Calculated properties

Crystal & Symmetry & Case & Theory & Result & experiment \\
\hline
AuCu5Sn6 & P-3m1, trigonal & -3% biaxial strain in the (10-10) plane & revPBE & average DOS within approximately ±0.4 eV of the Fermi level 0.318 states/eV per atom & - \\
γ-MgH2 & Pbcn & +2% biaxial strain in the (001) plane & PBE & lowest zone-centre optic mode frequency (negative when imaginary) 169.7 1/cm; one-third of the trace of the high-frequency dielectric tensor 4.002; directionally averaged long-wavelength refractive index 2.001 & unstrained MgH2 (P42/mnm): refractive index = 1.95 (at 589 nm, middle principal value) \\